Calculated properties

Q: What does HSE06 on r²SCAN geometries give for a Ga atom (bonded to 4 O and 1 H; to 4 O without the defect; 1.90 Å from the defect) at interstitial H (charge -1; as H on metal; nearest metals Zn at 1.6 Å, Ga at 1.9 Å, Zn at 2.7 Å, Zn at 3.0 Å and Zn at 3.6 Å) in InGaZnO4 (amorphous) (remark: such values missed their lab check; a learned potential made the glass; usually not the lowest form at this charge)?
A: The ⁷¹Ga quadrupole coupling C_Q (eQV_zz/h) is -25.1 MHz.